Computed values

Ta2PtSe2S4 (C2/m); r²SCAN+rVV10; second-order elastic constant C11: 41.3 GPa; second-order elastic constant C12: 12.3 GPa; second-order elastic constant C13: 22.2 GPa; second-order elastic constant C22: 179 GPa; second-order elastic constant C23: 28.3 GPa; second-order elastic constant C33: 171 GPa
Y2CoNiSi4 (Amm2); r²SCAN; rigidity modulus: 69.7 GPa; Young's modulus: 178 GPa; Poisson's ratio (μ): 0.28; crystal density: 5.25 g/cm³; bulk modulus under hydrostatic loading: 131 GPa; universal anisotropy index A^U: 0.20
Cu3PuSe3 (R-3); r²SCAN shifted to the HSE06 gap; long-wavelength limit of the optical refractive index n∞: 2.96; electronic dielectric constant: 8.76; n(589 nm): 3.61; birefringence in the long-wavelength limit: 0.078; birefringence (λ = 589 nm): 0.353; optical absorption edge at 1 μm⁻¹ (direct transitions only): 1.80 eV
C2I2F4 (P21/c); r²SCAN+rVV10; energy offset between the first and second valence bands: 0.00 eV
Pd7ZnSb2As2 (I4/mmm); r²SCAN; lightness in the CIE L*a*b* color space: 85; CIELAB a* (+ red, − green): 0.00; CIELAB yellow-blue coordinate b*: 4; metric chroma C*ab: 4
BaCuInF7 (C2/c); r²SCAN; second-order elastic constant C11: 129 GPa; second-order elastic constant C12: 48.7 GPa; second-order elastic constant C13: 42.4 GPa; second-order elastic constant C22: 119 GPa; second-order elastic constant C23: 38.6 GPa; second-order elastic constant C33: 50.6 GPa
Rb2TiSeS2 (Cmcm); r²SCAN+rVV10; NN Ti–Se separation: 2.36 Å; NN Ti–S separation: 2.39 Å; NN Rb–S separation: 3.31 Å
PbO2 (I41/amd); r²SCAN; B/G: 4.33; speed of longitudinal sound waves: 4.21 km/s; S-wave velocity VS: 1.77 km/s; average sound speed v_avg: 2.00 km/s; Debye temperature TD: 236 K; minimum lattice contribution to the thermal conductivity: 0.68 W/mK
NbW6Mo (P4/mmm); r²SCAN; electronic density of states at the Fermi level N(EF): 0.35 per eV per atom
FeMoCl6 (P-31c); r²SCAN+U+rVV10; mean Bader atomic volume of iron: 9.2 Å3; mean Bader atomic volume of molybdenum: 13.8 Å3; mean Bader atomic volume of chlorine: 27.8 Å3
RbCoMoCl6 (C2); r²SCAN+U+rVV10; mean Bader atomic volume of rubidium: 28.3 Å3; mean Bader atomic volume of cobalt: 10.5 Å3; mean Bader atomic volume of molybdenum: 14.0 Å3; mean Bader atomic volume of chlorine: 30.1 Å3
Ba3Ru2O9 (R-3c); r²SCAN; slope of ln(magnetic moment) vs. ln(volume): 0.10; bulk modulus under hydrostatic loading: 79.6 GPa
KBiGeS3 (P21/m); HSE06; calculated E_gap: 1.56 eV
HfTiPd4 (C2/m); r²SCAN (remark: metallic, and in good metals electrons carry most of the heat); B/G: 3.52; speed of longitudinal sound waves: 4.60 km/s; S-wave velocity VS: 2.09 km/s; average sound speed v_avg: 2.35 km/s; Debye temperature TD: 278 K; minimum lattice contribution to the thermal conductivity: 0.77 W/mK
PbIn2PuO8 (Cmmm); r²SCAN; conduction-band effective mass: 0.96 m₀
C24H12F8I2N6O2 (P-1); r²SCAN+rVV10; conduction-band effective mass: 3.80 m₀
LuSc(BO3)2 (R-3); HSE06; calculated E_gap: 6.59 eV
Y6Sb5Te (C2/m); r²SCAN+rVV10 (remark: metallic, and in good metals electrons carry most of the heat); B/G: 1.57; speed of longitudinal sound waves: 4.54 km/s; S-wave velocity VS: 2.66 km/s; average sound speed v_avg: 2.95 km/s; Debye temperature TD: 285 K; minimum lattice contribution to the thermal conductivity: 0.58 W/mK
Ti8Ni3Ru (P4/mmm); r²SCAN; wavelength of the dip in reflectivity: 420 nm; reflectance at the dip: 50 %
Na2LaAcSe4 (P2/m); r²SCAN+rVV10; energy offset between the first and second valence bands: 0.05 eV
Pb2Fe(CN)6 (P-3); r²SCAN+rVV10; average Bader charge of Pb: 1.47 e; average Bader charge of Fe: 1.05 e; average Bader charge of C: 0.87 e; average Bader charge of N: -1.53 e
Ag7Te2Se2 (Cm); r²SCAN; Ag 4d electron count per atom (filled states): 9.8; mean energy of the filled silver 4d states measured from the Fermi level: -4.00 eV; Te 5s electron count per atom (filled states): 1.9; mean energy of the filled tellurium 5s states measured from the Fermi level: -11.24 eV; Te 5p electron count per atom (filled states): 4.7; mean energy of the filled tellurium 5p states measured from the Fermi level: -2.56 eV
K3Ho(PO4)2 (P21/m); r²SCAN; average Bader charge of K: 0.86 e; average Bader charge of Ho: 2.31 e; average Bader charge of P: 3.86 e; average Bader charge of O: -1.58 e
NbCo7 (Fm-3m); r²SCAN; 4d-projected local density of states at the Fermi level per eV per niobium atom: 0.21; 3d-projected local density of states at the Fermi level per eV per cobalt atom: 0.73